Q: What does r2SCAN+rVV10 give for a 6-atom Ir nanocluster on a bare rutile TiO2(110) support (lowest in energy among the heaped or upright isomers) (remark: depends on the slab's thickness)?
A: The shortest Ir-Ir distance within the cluster is 2.35 Å, the shortest distance to a surface O atom is 2.04 Å, the net Bader charge on the cluster is 0.87 e, the net Hirshfeld spin moment on the cluster is 4.2 μB and the adhesion energy against the free cluster frozen in this shape (positive if bound) is 6.92 eV.

Q: What does r2SCAN+rVV10 give for the Ir_5 cluster on α-cristobalite SiO2(101) (2.4 OSiMe3/nm², 2.4 OH/nm²) (lowest in energy among the heaped or upright isomers) (remark: may include a change of the surface itself; an atom lies within the surface)?
A: The shortest Ir-Ir distance within the cluster is 2.46 Å, the shortest distance to a surface H atom is 1.79 Å, the net Bader charge on the cluster is -0.05 e, the net Hirshfeld spin moment on the cluster is 2.8 μB and the adhesion energy against the free cluster frozen in this shape (positive if bound) is 3.34 eV.